Simulation summary

formula; space group; method; longitudinal speed of sound in a polycrystal [km/s]; transverse speed of sound in a polycrystal [km/s]; elastic Debye temperature [K]
defect zinc-blende Si3P4; -; MACE-MPA-0+D3(BJ) (machine-learned potential); 7.371; 3.930; 497.1
Ba1 La3 Pd1; Pm-3m; PET-OMAD-S (machine-learned potential); 3.201; 1.597; 157.4
Al1 As1 Ga1 In1 Sb2; Cc; MACE-MPA-0 (machine-learned potential); 4.011; 2.176; 234.2
Pt3 Ru1; Pm-3m; DFT-PBEsol; 4.880; 2.494; 340.5